We ran r²SCAN+rVV10 on rhombohedral Bi6MoO12 (space group R-3, No. 148) and found that its E_f is -1.53 eV atom⁻¹.
When a neutral Cr vacancy defect (Vac_Cr) in rhombohedral Ho3CrO6 (space group R-3, No. 148) is calculated with r²SCAN+U (remark: 4f moments left out), the M_tot(with vacancy) − M_tot(pristine) is -6 μB.
We ran r²SCANh on triclinic Be8Ge7SiAs4P12 (space group P1, No. 1) and found that its total magnetic moment per atom is 0.00 μB/atom.
We ran r²SCAN on orthorhombic KCu2NbS4 (space group Ama2, No. 40) and found that its volumetric mass density is 3.41 g cm⁻³, its energy above the convex hull of competing phases is -8 meV atom⁻¹ and its cohesive energy (E_coh) is 4.36 eV atom⁻¹.
We ran r²SCAN on tetragonal Cu8Sn (space group I4/mmm, No. 139) and found that its square root of the Fermi-surface average of v_F² is 9.67 10⁵ m/s, its ħω_p,a is 7.40 eV, its plasma energy along the b direction is 7.40 eV and its plasma frequency for light polarized along c is 7.57 eV.
When monoclinic NaHf5N6 (space group C2/m, No. 12) is calculated with r²SCAN, the volumetric mass density is 11.91 g cm⁻³, the energy above the convex hull of competing phases is 8 meV atom⁻¹, the cohesive energy (E_coh) is 6.92 eV atom⁻¹ and the N(EF) is 0.22 per eV per atom.
We ran rev-vdW-DF2 on InSbTe3 (space group R3m) and found that its cell volume per atom is 32.0 Å3/atom.
When monoclinic Bi(TeO3)I (space group P2_1/c, No. 14) is calculated with r²SCAN+D4, the E_f is -1.10 eV atom⁻¹.
When perovskite SrRhO3 (space group Pnma, No. 62) is calculated with r²SCAN, the cell volume per atom is 12.1 Å3/atom.
We ran r²SCAN+rVV10 on the (001) surface of Cu2CdGeTe2S2 (space group Fmm2) and found that its surface energy γ is 0.48 J/m².
We ran r²SCAN+U on NiV3O8 (space group P1) and found that its E_f is -2.15 eV atom⁻¹.
When the (001) face of monoclinic TiNi6Zn5 (space group P2/m, No. 10) (spin-restricted) is calculated with r²SCAN, the surface energy γ is 1.59 J/m².
We ran the study of a defect (r²SCAN, against HSE06's band edges, with one trapped carrier's self-interaction removed) on substitutional In on the Si site (In_Si) in cubic perovskite SrSiO3 and found that its E_form (mid-gap Fermi level, growth conditions favoring the defect) is -0.23 eV.
When trigonal Pr3Al4Si6 (space group P-3m1, No. 164) is calculated with r²SCAN, the bulk modulus is 81 GPa.
When NaCl-type SrTe is calculated with r²SCAN+rVV10, the volumetric mass density is 4.83 g cm⁻³, the energy above the convex hull of competing phases is -338 meV atom⁻¹ and the cohesive energy (E_coh) is 4.26 eV atom⁻¹. Experiment gives SrTe (Fm-3m) a density of 4.83 g/cm³ (rock-salt) and a cohesive energy of 3.42 eV per atom (heats of formation).
We ran r²SCAN+rVV10 on the (110) face of monoclinic Tl3AgTe2 (space group P2_1/c, No. 14) and found that its surface energy γ is 0.31 J/m².
When Sc2CuSi3 (space group Fmmm) is calculated with r²SCAN, the E_f is -0.65 eV atom⁻¹.
When tetragonal Sn2GeO6 (space group P4_2/mnm, No. 136) is calculated with r²SCAN+rVV10, the cell volume per atom is 11.0 Å3/atom.
When Mg in an interstitial position (Mg_i) in monoclinic Ag2HgGeTeSe3 (space group Cm, No. 8) is calculated with the study of a defect (r²SCAN+rVV10, against HSE06's band edges), the E_form (mid-gap Fermi level, growth conditions favoring the defect) is 1.16 eV and the interstitial E_f at EF = Eg/2 (elemental chemical potential) is -1.44 eV.
We ran r²SCAN+rVV10 on the (120) face of orthorhombic Cd4Se3S (space group Pmn2_1, No. 31) and found that its surface energy γ is 0.46 J/m².
When interstitial Cl in Ga2SnO4 (space group Ama2) is calculated with r²SCAN, against HSE06's band edges, the donor CTL below the CB minimum is 2.36 eV, the defect acceptor level above the valence band edge is 1.81 eV and the depth ΔE of the deepest defect level from the closer of Ec and Ev is 1.81 eV.
When Zr4N5 (space group C2/m) is calculated with OFR2, the cell volume per atom is 13.1 Å3/atom.
When ullmannite-type BiIrSe is calculated with the study of doping limits (r²SCAN, against HSE06's band edges), the p-type pinning level E_pin − E_VBM is -0.37 eV and the upper limit of the Fermi level under n-type doping, measured down from the CBM is -0.23 eV.
When triclinic Ba16HgMn7I48 (space group P-1, No. 2) is calculated with r²SCAN+U+rVV10 (remark: or more), the electron effective mass in the heaviest direction is 50 m0.